A 2D slab of As$_{4}$TeSe$_{5}$ was studied in PBEsol, where its mixing energy relative to isostructural As$_{2}$Se$_{3}$ and As$_{2}$Te$_{3}$ sheets equals 7.951 meV atom⁻¹.